Calculated properties

wurtzite GaN (P63mc), Cr on Ga's site, charge 0, spin 3/2, about C1 symmetry, nucleus: Ga with 4 N at 1.92 to 1.95 Å, 3.23 Å from the atom with the most spin / HSE06 hybrid DFT / ⁶⁹Ga nuclear quadrupole coupling eQV_zz/h: 3.17 MHz / nuclear quadrupole coupling asymmetry η: 0.88 / Voronoi spin population of the atom: 0.014 electrons / Ns↑ − Ns↓ in the atom's PAW sphere: 0.004 electrons / site-projected net spin of p character (PAW sphere): 0.005 electrons / Nd↑ − Nd↓ in the atom's PAW sphere: 0.003 electrons
InGaZnO4 (P2/m, No. 10), N(O)–Li(Zn) pair, Ga and Zn ordered in rows, charge +1, spin 1/2, on the O site with 2 Ga and 2 Zn at a mean 2.03 Å, about C1 symmetry, nucleus: Ga with 3 O at 1.82 to 1.84 Å and 1 N at 1.90 Å, 1.9 Å from the atom with the most spin / PBEsol on HSE06 geometries (remark: this charge is never the stable one) / ⁶⁹Ga nuclear quadrupole coupling eQV_zz/h: 11.7 MHz / Voronoi spin population of the atom: 0.003 electrons
β-Ga2O3 (C2/m, No. 12), Zn(Ga) defect, charge 0, spin 1/2, on the Ga site with 4 O at a mean 1.84 Å, about Cs symmetry, nucleus: Ga with 6 O at 1.94 to 2.09 Å, 3.71 Å from the atom with the most spin / PBEsol on HSE06 geometries / ⁶⁹Ga nuclear quadrupole coupling eQV_zz/h: 12.9 MHz / Voronoi spin population of the atom: 0.000 electrons
α-quartz SiO2, Ga(Si)–B(Si) pair, charge -1, spin 1/2, about C1 symmetry, nucleus: Ga with 4 O at 1.78 to 1.91 Å, part of the defect, 1.91 Å from the atom with the most spin / r2SCAN on HSE06 geometries / ⁶⁹Ga nuclear quadrupole coupling eQV_zz/h: 27.4 MHz / Voronoi spin population of the atom: -0.005 electrons